With r²SCAN+U, we obtain for SrCrO$_{3}$ (P4/mbm, #127) an electron band mass of 13.00 m0.
With r2SCAN, we obtain for InPO4 (Pnma) a m$_{e}$*[010] of 0.41 m0, an electron effective mass along the a axis of 0.42 m0 and a conduction-band effective mass along c of 0.43 m0.
With r2SCAN, we obtain for Mg$_{14}$ZrCu (Amm2, #38) a NN Mg–Cu separation of 2.86 Å, a minimum Mg–Mg interatomic distance of 2.94 Å and a NN Mg–Zr separation of 3.04 Å.
Calculations on LaMg2Ag3 (P4/mmm) with r2SCAN yield an unscreened plasma energy of the conduction electrons of 5.70 eV, a minimum Drude plasma frequency over polarization directions of 4.54 eV, a lowest plasmon excitation energy of 9.66 eV, a plasmonic FOM (−Re ε/Im ε) at 633 nm of 0.77, an α$_{s}$ (opaque sample) of 25 % and a luminous transmittance of a 10 nm thick film of 28 %.
Calculations on Mg4Au5Ge (P4/mmm) with r2SCAN yield a mean atomic volume of 17.6 A^3/atom.
Calculations on TaNbB2 (Amm2) with r2SCAN yield an absolute value of eQV_zz/h at the niobium nucleus of 20.0 MHz and a Nb NQR frequency ν$_{NQR}$ (highest line) of 3.33 MHz.
With r2SCAN, we obtain for NaCuCdF$_{6}$ (P$\bar{3}$1c, #163) a conduction-band density-of-states effective mass of 23 m0, an effective density of states at the conduction band edge at 300 K of 2.8e+21 cm⁻³, an energy of the next same-spin conduction band above the lowest conduction band of 0.00 eV, a separation between the spin-up and spin-down conduction band minima of 3.32 eV, a valence-band hole effective mass of 24 m0 and a hole DOS mass m$_{dh}$ of 15 m0.
With GW (G0W0@r²SCAN), we obtain for Zr$_{2}$O(PO$_{4}$)$_{2}$ (Cmce, #64) a computed lowest direct bandgap of 7.31 eV, a VBM quasiparticle weight Z of 0.78, a Z$_{CBM}$ of 0.82, a computed band-gap energy (incl. SOC) of 7.12 eV and a computed spin-orbit-corrected direct band-gap energy of 7.31 eV.